TaN(001)/m-HfO₂(001)/TaN(001) stack, Ta atom (bonded to 4 N at 2.12 to 2.25 Å and 1 O at 2.28 Å; in the electrode's outer plane) in a stack; PBEsol ΔSCF on r2SCAN geometries (remark: atoms' shifts narrowly missed their lab check; one small model of the interface; the stack has a lower, rebuilt form); difference of the Ta 4f binding energy from that of gaseous TaF5 (the solid's counted from the Fermi level, and the gas's from the vacuum level): -11.66 eV; core-level Ta 4f binding-energy shift (relative to the mean line inside the electrode): -0.16 eV; initial-state part of the Ta 4f shift (relative to the mean line inside the electrode): -0.24 eV; final-state (screening) part of the Ta 4f shift (relative to the mean line inside the electrode): 0.08 eV